Computed values

ZrSe2/Al2Se3 heterobilayer with polar α-In2Se3-type Al2Se3, 1×1 on 1×1 cells, the polar layer strained to fit, the polar layer's dipole towards ZrSe2, which lies on its fourfold side | rev-vdW-DF2 (remark: not checked against measurements; rough, as the gap is nearly or fully closed) | valence band discontinuity (Ev of ZrSe2 minus Ev of the polar layer): -0.410 eV | valence-band maximum (VBM) energy of ZrSe2 aligned to the vacuum beneath the polar layer: -7.048 eV | CBO (ZrSe2 CBM minus polar-layer CBM): -1.706 eV | ZrSe2 conduction band edge position versus the vacuum level outside the polar layer's bottom surface: -6.642 eV